Calculations on TaAuAl (space group P4/nmm) with PET-OMat-S (machine-learned potential) yield an isotropic shear modulus μ (Hill approximation) of 38.60 GPa, a Young's modulus (Voigt–Reuss–Hill average) of 105.9 GPa, an elastic modulus C11 of 162.3 GPa, an elastic modulus C12 of 132.6 GPa, an elastic modulus C13 of 112.5 GPa and an elastic modulus C33 of 200.7 GPa. Calculations on orthorhombic MoIrRuNb (space group #47) with MACE-MPA-0 (machine-learned potential) yield an isotropic shear modulus μ (Hill approximation) of 92.72 GPa, a Young's modulus (Voigt–Reuss–Hill average) of 247.3 GPa, a νH of 0.334, a longitudinal wave speed cL in a polycrystal of 5.392 km s⁻¹, a vt (polycrystal) of 2.695 km s⁻¹ and a ΘD (elastic) of 359.6 K. Calculations on orthorhombic Pt4VMnMo2 (space group #65) with SevenNet-l3i5 (machine-learned potential) yield an isotropic shear modulus μ (Hill approximation) of 91.86 GPa, a Young's modulus (Voigt–Reuss–Hill average) of 243.9 GPa, a νH of 0.328, a longitudinal wave speed cL in a polycrystal of 4.876 km s⁻¹, a vt (polycrystal) of 2.469 km s⁻¹ and a ΘD (elastic) of 335.2 K. With PET-OMAD-S (machine-learned potential), we obtain for monoclinic ZnTeO4 (space group #13) an isotropic shear modulus μ (Hill approximation) of 57.00 GPa, a Young's modulus (Voigt–Reuss–Hill average) of 149.8 GPa, a νH of 0.314, a longitudinal wave speed cL in a polycrystal of 5.839 km s⁻¹, a vt (polycrystal) of 3.039 km s⁻¹ and a ΘD (elastic) of 448.3 K. With PET-MAD-S 1.6 (machine-learned potential), we obtain for cubic GaIn2NaF6 (space group #225) an isotropic shear modulus μ (Hill approximation) of 18.40 GPa, a Young's modulus (Voigt–Reuss–Hill average) of 49.48 GPa, an elastic modulus C11 of 88.47 GPa, an elastic modulus C12 of 35.13 GPa, an elastic modulus C44 of 14.30 GPa and a νH of 0.344. Calculations on orthorhombic Sn4AuAgNi4Pd2 (space group #71) with MACE-MPA-0 (machine-learned potential) yield an isotropic shear modulus μ (Hill approximation) of 38.06 GPa, a Young's modulus (Voigt–Reuss–Hill average) of 100.8 GPa, a Γ-point frequency of the computational cell's topmost phonon branch of 213.8 cm-1, a mixing enthalpy with respect to Cmmm PdNi2AgSn2 and Cmmm PdNi2AuSn2 of 0.239 meV per atom, a νH of 0.324 and a longitudinal wave speed cL in a polycrystal of 3.975 km s⁻¹. Calculations on tetragonal LaMgNO (space group #123) with PBEsol yield an isotropic shear modulus μ (Hill approximation) of 71.18 GPa, a Young's modulus (Voigt–Reuss–Hill average) of 179.7 GPa, an elastic modulus C11 of 187.0 GPa, an elastic modulus C12 of 70.57 GPa, an elastic modulus C13 of 88.48 GPa and an elastic modulus C33 of 300.3 GPa. With PBEsol, we obtain for cubic potassium hexafluorotantalate (space group #225) an isotropic shear modulus μ (Hill approximation) of 5.88 GPa, a Young's modulus (Voigt–Reuss–Hill average) of 15.79 GPa, an elastic modulus C11 of 43.76 GPa, an elastic modulus C12 of 3.23 GPa and an elastic modulus C44 of 1.67 GPa. With PET-MAD-S 1.6 (machine-learned potential), we obtain for tetragonal Zn4CdTe4S (space group #82) an isotropic shear modulus μ (Hill approximation) of 22.73 GPa, a Young's modulus (Voigt–Reuss–Hill average) of 59.02 GPa, an elastic modulus C11 of 73.23 GPa, an elastic modulus C12 of 33.37 GPa, an elastic modulus C13 of 39.13 GPa and an elastic modulus C33 of 69.21 GPa. With PBEsol, we obtain for Al2NP (space group P3m1) an isotropic shear modulus μ (Hill approximation) of 55.51 GPa, a Young's modulus (Voigt–Reuss–Hill average) of 143.8 GPa, an elastic modulus C11 of 185.8 GPa, an elastic modulus C12 of 79.28 GPa, an elastic modulus C13 of 70.06 GPa and an elastic modulus C33 of 248.5 GPa. Calculations on monoclinic SnZnS2 (space group #12) with PET-OMat-S (machine-learned potential) yield an isotropic shear modulus μ (Hill approximation) of 18.46 GPa, a Young's modulus (Voigt–Reuss–Hill average) of 48.66 GPa, a νH of 0.318, a longitudinal wave speed cL in a polycrystal of 3.770 km s⁻¹, a vt (polycrystal) of 1.946 km s⁻¹ and a ΘD (elastic) of 234.6 K. With PET-OMAD-S (machine-learned potential), we obtain for trigonal Ag2IrMg6 (space group #164) an isotropic shear modulus μ (Hill approximation) of 18.14 GPa, a Young's modulus (Voigt–Reuss–Hill average) of 49.36 GPa, an elastic modulus C11 of 119.2 GPa, an elastic modulus C12 of 50.94 GPa, an elastic modulus C13 of 20.79 GPa and an elastic modulus C33 of 111.0 GPa. Calculations on hexagonal InCuTi (space group #194) with SevenNet-l3i5 (machine-learned potential) yield an isotropic shear modulus μ (Hill approximation) of 33.07 GPa, a Young's modulus (Voigt–Reuss–Hill average) of 90.44 GPa, a νH of 0.367, a longitudinal wave speed cL in a polycrystal of 4.602 km s⁻¹, a vt (polycrystal) of 2.108 km s⁻¹ and a ΘD (elastic) of 276.0 K. Calculations on orthorhombic Zn2Cd2S3Se (space group #38) with Stillinger-Weber (force field) yield an isotropic shear modulus μ (Hill approximation) of 34.95 GPa, a Young's modulus (Voigt–Reuss–Hill average) of 89.62 GPa, a νH of 0.282, a longitudinal wave speed cL in a polycrystal of 4.904 km s⁻¹, a vt (polycrystal) of 2.702 km s⁻¹ and a ΘD (elastic) of 315.2 K. With PET-MAD-S 1.6 (machine-learned potential), we obtain for Zr6Si2P (space group P-62m) an isotropic shear modulus μ (Hill approximation) of 60.07 GPa, a Young's modulus (Voigt–Reuss–Hill average) of 153.1 GPa, an elastic modulus C11 of 189.2 GPa, an elastic modulus C12 of 71.64 GPa, an elastic modulus C13 of 84.11 GPa and an elastic modulus C33 of 160.2 GPa. With EAM (force field), we obtain for rhombohedral Au2Pt3 (space group #166) an isotropic shear modulus μ (Hill approximation) of 41.15 GPa, a Young's modulus (Voigt–Reuss–Hill average) of 114.9 GPa, an elastic modulus C11 of 237.7 GPa, an elastic modulus C12 of 150.2 GPa, an elastic modulus C13 of 147.6 GPa and an elastic modulus C33 of 309.0 GPa.